Simulation summary

Within r²SCAN with HSE06 band edges, an O-site vacancy in alpha-Bi2Mo3O12 (crystallographic site 4e, x/a = 0.3, y/b = 0.03, z/c = 0.91) (remark: further charges may be stable) is found to have a ZPL energy for hole capture by the +1 charge state of 2.13 eV, an E_rel (h⁺ capture at q = +1) of 0.87 eV, a mean energy of the phonons coupled to hole capture by a centre of charge +1 of 77 meV, a lower bound on the Huang–Rhys factor S for hole capture in charge state +1 of 11.3, a classical energy barrier for hole capture by multiphonon emission at charge +1 of 0.46 eV and a PL peak position for radiative hole capture by the +1 charge state of 1.26 eV.
Within r²SCAN, wolframite-type O4WZn is found to have a distance between the nearest tungsten and oxygen atoms of 1.79 angstrom and a distance between the nearest zinc and oxygen atoms of 2.03 angstrom.
Se as a dilute alloying solute in eta2-AlCu [C2/m] was studied in r²SCAN (remark: it replaces Al; with a chemical potential of -0.26 eV for the replaced atom), where its solution energy E_sol (elemental solute reference) equals 1.31 eV.
Pb-site Cr in O3PbRb2 [Pnma] was studied in r²SCAN with HSE06 band edges (remark: further charges may be stable), where its ZPL energy for hole capture by the 0 charge state equals 2.12 eV, its E_rel (h⁺ capture at q = 0) equals 0.53 eV, its mean energy of the phonons coupled to hole capture by a centre of charge 0 equals 51 meV, its lower bound on the Huang–Rhys factor S for hole capture in charge state 0 equals 10.4, its classical energy barrier for hole capture by multiphonon emission at charge 0 equals 1.18 eV and its PL peak position for radiative hole capture by the 0 charge state equals 1.59 eV.
Within r²SCAN+U, a randomly mixed alloy of Sr0.25Ca0.75V4O9 [P4/n] is found to have a formation energy from the elements of -2.65 eV/atom.
Within r²SCAN, the (010) surface of CdZnS2 [Cm] (ending in CdZnS2 over CdZnS2, from the bulk band edges) is found to have an electron affinity of 4.29 eV.
Within r²SCAN with HSE06 band edges, antisite S on the Si sublattice in Ag2HgS4Si [Pmn2_1] (under the most favorable growth conditions for the defect) is found to have an energy of formation for net charge +2 with the electron chemical potential at the VBM of 1.05 eV, an energy of formation for net charge +1 with the electron chemical potential at the VBM of 1.38 eV, an energy of formation for net charge 0 with the electron chemical potential at the VBM of 2.04 eV and an energy of formation for net charge -2 with the electron chemical potential at the VBM of 3.67 eV.
The (11-20) surface of SrAs2O6 [P-31m] (ending in 2 O over O, from the bulk band edges) was studied in HSE, where its electron affinity equals 3.28 eV.